## Fe4CoNi7 in P-1
r2SCAN results
energy of formation: -0.1 eV per atom

## As1 Tl4 in P4/nbm
r²SCAN+rVV10 results
plasma frequency: 3.70 eV
rms Fermi velocity: 6.46 ×10⁵ m/s
resistivity times mean free path: 25.0 ×10⁻¹⁶ Ω m²
lowest plasma frequency: 3.03 eV
highest plasma frequency: 4.00 eV
resistivity times mean free path along best axis: 21.9 ×10⁻¹⁶ Ω m²